First-principles data

At the rev-vdW-DF2 level, subsurface interstitial H under the ferromagnetic Co(0001) surface (least tightly bound of 7 adsorbed H per cell (14.7 per nm²), incorporated at its most favorable site up to 2.15 Å into the slab, with the others kept on the surface) (remark: this method missed its lab check on pure metals) shows an energy relative to H on the surface of 0.59 eV.